Simulation summary

transition-state theory on optB88-vdW//r²SCAN+rVV10 run on clean TiN(100), (cyclopentadienyl)indium adsorbed on a full inhibitor layer of butanethiol (bound by BuSH → C4H9S* + ½ H2; 5.6 per nm²), 1.78 nm² cell, gas at 10 Pa (remark: not checked against measurements; the reference layer relaxed to a lower form; with estimated vibrations) finished: log10 θ_mol,eq (fractional, non-reactive) at 250 °C = -9.6
transition-state theory on r²SCAN+rVV10 run on methylated a-SiO2 (SiOCH model) with 2.8 Si-CH3 and 1.4 OH per nm², reaction O-H* + AlHMe2 → O-AlMe2* + H2 (AlHMe2 = hydridodimethylaluminium) at a full inhibitor layer of (dimethylamino)trimethylsilane (bound by SiMe3(NMe2) + H* → SiC3H9* + C2H7N; 0.7 per nm²), 1.45 nm² cell, gas at 10 Pa (remark: not checked against measurements; one patch of a glass that a learned potential made; the slab may have a lower form; with estimated vibrations) finished: lg(r_net / s⁻¹) per site, competing pathways excluded, T = 150 °C = -5.1, lg(r_net / s⁻¹) per site, competing pathways excluded, T = 250 °C = -4.4, lg(r_net / s⁻¹) per site, competing pathways excluded, T = 350 °C = -3.9
transition-state theory on r²SCAN+rVV10 run on Ru(0001) (clean surface), reaction HfCl4 → HfCl3* + Cl* at a full inhibitor layer of 1,3-diisopropylimidazol-2-ylidene (bound by IiPr → C9H15N2* + ½ H2; 1.9 per nm²), less one molecule per cell,, 1.57 nm² cell, gas at 10 Pa (remark: not checked against measurements; with estimated vibrations) finished: Arrhenius activation energy at 250 °C, relative to the adsorbed state = 0.16 eV, log₁₀ of the Arrhenius prefactor for the surface reaction starting from the adsorbed state, in s⁻¹, at 250 °C = 13.1, log10 of the surface reaction rate constant relative to the adsorbed state, k in s⁻¹, T = 250 °C = 11.5, decadic logarithm of the reverse reaction rate constant, k in s⁻¹, at 250 °C = 11.7, log10 of the forward rate per site in s⁻¹ at 250 °C, ignoring the reverse reaction = 4.1
transition-state theory on ωB97M-V//r²SCAN+rVV10 run on a-HfO2 slab with 6.7 surface OH per nm², HfCl4 adsorbed on a full inhibitor layer of benzotriazole (bound by benzotriazole + OH* → C6H4N3* + H2O; 4.2 per nm²), less one molecule per cell,, 1.19 nm² cell (remark: not checked against measurements; it binds more strongly between the inhibitors; one patch of a glass that a learned potential made; rates may be too high at low temperature; with estimated vibrations) finished: Arrhenius E_a for molecular desorption at 250 °C = 1.27 eV, log10 of the rate constant for non-dissociative desorption in s⁻¹ at 150 °C = 3.7, log10 of the rate constant for non-dissociative desorption in s⁻¹ at 250 °C = 6.6, log10 of the rate constant for non-dissociative desorption in s⁻¹ at 350 °C = 8.5
transition-state theory on r²SCAN+rVV10 run on W(110) (clean surface), tetrakis(dimethylamido)hafnium adsorbed on a full inhibitor layer of pinacolborane (bound by HBpin → BC6H12O2* + ½ H2; 2.7 per nm²), less one molecule per cell,, 1.48 nm² cell, gas at 10 Pa (remark: not checked against measurements; with estimated vibrations) finished: log10 θ_mol,eq (fractional, non-reactive) at 250 °C = -4.8
transition-state theory on optB88-vdW//r²SCAN+rVV10 run on bare Cu(111), reaction Ru(tmm)(CO)3 → Ru(tmm)(CO)2* + CO* (Ru(tmm)(CO)3 = tricarbonyl(trimethylenemethane)ruthenium) at a full inhibitor layer of HCOOH (bound by HCOOH → CHO2* + ½ H2; 6.7 per nm²), less one molecule per cell,, 1.48 nm² cell, gas at 10 Pa (remark: not checked against measurements; from a constrained structure, not a true saddle; the inhibitors move aside, over an unknown barrier; the product can fall back, so it assumes a further step that takes 1 s; the top may be a constrained point on the way into the layer; with estimated vibrations) finished: lg(r_net / s⁻¹) per site, competing pathways excluded, T = 150 °C = -13.2, lg(r_net / s⁻¹) per site, competing pathways excluded, T = 250 °C = -13.2, lg(r_net / s⁻¹) per site, competing pathways excluded, T = 350 °C = -13.2